DFT results

Ti2NbCo9 [Cmmm] (+1.2% uniaxial strain along [100]) was studied in r2SCAN meta-GGA, where its density of states within about 0.4 eV of the Fermi level equals 1.081 states/eV per atom, its energy relative to the unstrained cell equals 1.559 meV/atom and its uniaxial stress, positive in tension equals 4.041 GPa.